* Ba3Ga4Al2 (C2/m): r²SCAN resistivity times mean free path along worst axis 71.4 ×10⁻¹⁶ Ω m²
* Y3Ru2Ge2 (Pbcm): r²SCAN resistivity times mean free path along worst axis 91.7 ×10⁻¹⁶ Ω m²
* SrCu4As2 (R-3m): r²SCAN resistivity times mean free path along worst axis 38.6 ×10⁻¹⁶ Ω m²
* La2YIr (Pnma): r²SCAN resistivity times mean free path along worst axis 34.7 ×10⁻¹⁶ Ω m², spin polarisation of current 6 %
* TiRhPt2 (P4/mmm): r²SCAN resistivity times mean free path along worst axis 11.5 ×10⁻¹⁶ Ω m²
* SrAg2Au4 (I4/mmm): r²SCAN resistivity times mean free path along worst axis 15.9 ×10⁻¹⁶ Ω m²
* V2MnGa (Immm): r²SCAN resistivity times mean free path along worst axis 22.2 ×10⁻¹⁶ Ω m²
* YSc3P4 (Cmmm): r²SCAN resistivity times mean free path along worst axis 69.3 ×10⁻¹⁶ Ω m²
* Y6MnAs2 (P-62m): r2SCAN+rVV10 resistivity times mean free path along worst axis 84.6 ×10⁻¹⁶ Ω m², spin polarisation of current 33 %
* YScC (P2_1/m): r2SCAN+rVV10 resistivity times mean free path along worst axis 63.3 ×10⁻¹⁶ Ω m², spin polarisation of current -10 %
* Ca3Pd2Pt7 (R-3m): r²SCAN resistivity times mean free path along worst axis 53.4 ×10⁻¹⁶ Ω m²
* BaSr2CaNi (P4/mmm): r²SCAN resistivity times mean free path along worst axis 33.1 ×10⁻¹⁶ Ω m², spin polarisation of current -21 %
* WCrB (Pmma): r²SCAN resistivity times mean free path along worst axis 29.2 ×10⁻¹⁶ Ω m², spin polarisation of current 6 %
* SrNiIn3 (Pnma): r²SCAN resistivity times mean free path along worst axis 41.7 ×10⁻¹⁶ Ω m²
* Ho6MnTe2 (P-62m): r2SCAN+rVV10 resistivity times mean free path along worst axis 65.1 ×10⁻¹⁶ Ω m², spin polarisation of current -22 %
* Ba2La3Si7 (P-62m): r²SCAN resistivity times mean free path along worst axis 117 ×10⁻¹⁶ Ω m²